First-principles data

Formula & Space group & Theory & Result \\
\hline
MoAsO₄ & No. 33 & r2SCAN+U & bulk modulus B_0 70 GPa \\
tetragonal sodium tetrahydroborate & No. 137 & HSE06 & calculated E_g (direct) 7.67 eV \\